Calculated properties

Ag₃BiSe₄ in Fmm2, No. 42 by LDA -> DOS near E_F (about ±0.4 eV) 0.601 states/eV per atom
SSeTa in R3m, No. 160, R3m configuration, 15% heteroatomic pairs by mBEEF -> DOS near E_F (about ±0.4 eV) 0.629 states/eV per atom
N₂Sc₃Y₃Zn₂ in R3̄m, No. 166 by PBEsol -> DOS near E_F (about ±0.4 eV) 0.772 states/eV per atom
Ta2NbW5 in Amm2 by SOGGA -> DOS near E_F (about ±0.4 eV) 0.519 states/eV per atom, energy relative to the ordered I4/mmm structure 3.502 meV atom⁻¹